We ran PBEsol on HSE06 geometries on Os on Ge's site in rutile GeO2 (P42/mnm) (charge 0, spin 1, about D2h symmetry, nucleus: Ge with 6 O at 1.86 to 1.93 Å, 2.93 Å from the atom with the most spin, mean of 2 alike) (remark: the isotropic part lacks core polarization) and found that its isotropic component of the germanium-73 hyperfine tensor is 6.24 MHz and its anisotropic ⁷³Ge hyperfine coupling constant b (A∥ = a + 2b) is 0.09 MHz.
We ran DD-PBE0 on HSE06 geometries on a vacancy of Ge next to interstitial F in diamond-cubic Ge (Fd-3m) (at the measured lattice, charge -1, spin 1, about Cs symmetry, nucleus: Ge with 4 Ge at 2.45 to 2.50 Å, 2.5 Å from the atom with the most spin, mean of 2 alike) (remark: the ground state is unsure; probably depends on the cell's size; the isotropic part lacks core polarization) and found that its isotropic component of the germanium-73 hyperfine tensor is -8.18 MHz and its anisotropic ⁷³Ge hyperfine coupling constant b (A∥ = a + 2b) is -0.72 MHz.
We ran DD-PBE0 on HSE06 geometries on P on Ge's site next to Sb on Si's site in zinc-blende SiGe (F-43m) (an ordered alloy, charge +1, spin 1/2, about C3v symmetry, nucleus: Ge with 3 Si at 2.38 to 2.39 Å and 1 Sb at 2.61 Å, 4.43 Å from the atom with the most spin, mean of 3 alike) (remark: the isotropic part lacks core polarization) and found that its isotropic component of the germanium-73 hyperfine tensor is -2.00 MHz and its anisotropic ⁷³Ge hyperfine coupling constant b (A∥ = a + 2b) is -1.76 MHz.